First-principles data

Hf(NMe2)4 adsorbed on GaN(10-10), with one OH on each top Ga and one H on each top N, coverage 1.01 per nm², intact / r2SCAN+rVV10 (remark: not checked against measurements; at best metastable, as a reacted form is lower in r2SCAN+rVV10) / E<sub>slab</sub>+ads − E<sub>slab</sub> − E<sub>ads</sub>,free -1.51 eV